DFT results

Compound, System, Theory, Remark, Result
Ni(111) with adsorbed SiH4 and no other surface species or termination layer, "coverage 1.20 per nm², reacted: split into SiH3 (on Ni) and H (on Ni), 1 Si-H bond opened", RPBE, -, d_min(Si_ads-Ni_surf) 2.22 Å
Si(OEt)4 adsorbed on bare NiAl(110), "coverage 1.08 per nm², intact", rev-vdW-DF2, "partly dissociated, with a bond stretched by over 18%", d_min(Si_ads-Ni_surf) 2.23 Å
"Si2H6 adsorbed on a bare NiSi(010) slab, Pnma convention with the shortest lattice constant along b", "coverage 0.89 per nm², intact", rev-vdW-DF2, "the thin slab distorts; the surface is metastable, as it has a lower form; at best metastable, as a reacted form is lower in r2SCAN+rVV10", d_min(Si_ads-Ni_surf) 2.30 Å
cyclo[CH(SiH)CHCHCHCH]/NiSi2(111) adsorption system (Si-terminated surface), -, rev-vdW-DF2, -, "d_min(Si–Ni), adsorbate Si to surface Ni 2.36 Å; nearest-neighbor distance from adsorbate Si to surface Si 2.40 Å; d_min(C–Si), adsorbate C to surface Si 1.96 Å; d(Si–H) in the adsorbate 1.50 Å; d(Si–C) in the adsorbate 1.93 Å; longest carbon-carbon bond length in the adsorbate 1.59 Å"
SiCl3 adsorbed on δ-Ni2Si(100) (b < a < c setting) with Ni termination, -, rev-vdW-DF2, -, "d_min(Si–Ni), adsorbate Si to surface Ni 2.19 Å; d_min(Cl–Ni), adsorbate Cl to surface Ni 2.31 Å; length of the longest Cl-Si bond within the adsorbed species 2.19 Å"